Simulation summary

Task: estimate the hybrid DFT (HSE06) result for Zr₃GeO₈ (I4̄2m) (strained +2.4% in shear between [001] and [110]).
Answer: calculated electronic band gap 5.77 eV

Q: What does HSE06+D3(BJ) give for Hf₃ZrSe₃Te₅ (P3m1) (under 4 GPa pressure)?
A: The calculated electronic band gap is 0.00 eV.

Q: What does MS1 give for tetramanganese nitride (Pm3̄m) (biaxially strained by +3% in the (110) plane, cell otherwise fixed)?
A: The calculated electronic band gap is 0.00 eV.

Task: estimate the DFT (LDA) result for the Ru-Cu-Al compound Ru₂CuAl (P2/m).
Answer: calculated electronic band gap 0.00 eV

Q: What does PBEsol+DMFT give for the Cr-Co compound CrCo₃ (I4/mmm)?
A: The calculated electronic band gap is 0.00 eV.

Task: estimate the r2SCAN+rVV10 result for the chromium nickel boride Cr₂NiB₂ (Immm).
Answer: calculated electronic band gap 0.00 eV

Q: What does CAM-B3LYP give for KPH (P1) (-1.5% axial strain in the [100] direction)?
A: The calculated electronic band gap is 5.45 eV.

Q: What does hybrid DFT (HSE06) give for FeCo3Pd3 (Cm)?
A: The calculated electronic band gap is 0.00 eV.

Task: estimate the QSGW result for GaBN2 (P-6m2) (at 4 GPa).
Answer: calculated electronic band gap 3.30 eV

Task: estimate the DFT (LDA) result for the Mg-Hf-Zn compound MgHfZn (P4/nmm).
Answer: calculated electronic band gap 0.00 eV

Task: estimate the MS0 result for CaFe2C2 (I4/mmm) (at 2 GPa).
Answer: calculated electronic band gap 0.00 eV

Task: estimate the rev-vdW-DF2 result for LaLuSc2Se6 (P3m1) (remark: doubtful: the cell's symmetry or starting geometry may have kept it from a lower structure).
Answer: calculated electronic band gap 0.81 eV

Task: estimate the LAK result for cubic pyrochlore calcium pyrotantalate (+1% axial strain in the [110] direction).
Answer: calculated electronic band gap 2.74 eV

Q: What does DFT (PBEsol) give for the Ni-Ag-In compound NiAgIn₄ (P4/mmm)?
A: The calculated electronic band gap is 0.00 eV.

Q: What does PBE0 give for CsBiCl6 (R-3m) (on the lattice of CsSbCl6)?
A: The calculated electronic band gap is 2.52 eV.

Task: estimate the HSEsol result for radium oxide (P6₃mc).
Answer: calculated electronic band gap 2.22 eV

Task: estimate the DFT (PBEsol) result for the Pt-Pd-Ga compound PtPd₂Ga (P4/mmm).
Answer: calculated electronic band gap 0.00 eV

Q: What does HSEsol give for Pt4NiCd (P4/mmm)?
A: The calculated electronic band gap is 0.00 eV.

Q: What does HSEsol give for the indium tin sulfide In₄SnS₄ (Pa3̄) (constrained to the In₄SnSe₄ lattice)?
A: The calculated electronic band gap is 1.70 eV.

Task: estimate the hybrid DFT (HSE06) result for the Nb-Ni compound Nb₇Ni (R3̄m) (+1% axial strain in the [112̄0] direction).
Answer: calculated electronic band gap 0.00 eV

Task: estimate the evGW@r2SCAN result for the cesium scandium telluride CsScTe₂ (P6₃/mmc).
Answer: calculated electronic band gap 2.45 eV

Task: estimate the hybrid DFT (HSE06) result for Cu4CdHgSn2Te8 (Amm2) (at 2 GPa).
Answer: calculated electronic band gap 0.48 eV

Task: estimate the DFT (LDA) result for the radium chromium sulfide RaCrS₂ (P4/nmm) (ε_biax = +1.5% in the (001) plane).
Answer: calculated electronic band gap 0.00 eV

Task: estimate the rev-vdW-DF2 result for WNb₃S₇Te (Pm) (ε_biax = +1.2% in the (001) plane).
Answer: calculated electronic band gap 0.00 eV